Calculated properties

Calculations on the reaction SiHCl3(g) + H* → SiHCl2* + HCl(g) (exchange with a surface group; the two bonds swap partners) at a surface Ge atom on H-covered Ge(110) (in-plane supercell area 1.36 nm²) with r²SCAN+rVV10 yield a TS distance between the Si and Ge atoms that become bonded of 2.76 Å, a TS distance between the Cl and H atoms that become bonded of 1.79 Å, a d(Si–Cl) at the TS (bond cleaved) of 2.75 Å, a d(Ge–H) at the TS (bond cleaved) of 1.90 Å and a lower bound on the imaginary frequency of the transition state of 727 cm⁻¹. Calculations on the reaction Si2Cl6(g) + H* → SiCl3* + SiHCl3(g) (exchange with a surface group; the two bonds swap partners) at a surface Ge atom next to Si on H:Si(001)-2×1 (A_cell = 2.36 nm²) with r²SCAN+rVV10 yield a saddle-point distance R(Si···Ge) of the bond formed in the reaction of 2.93 Å, a saddle-point distance R(Si···H) of the bond formed in the reaction of 1.90 Å, a Si-Si distance at the transition state (a bond that the reaction breaks) of 2.92 Å, a TS bond length of the scissile Ge-H bond of 2.25 Å and a lower bound on the imaginary frequency of the transition state of 878 cm⁻¹.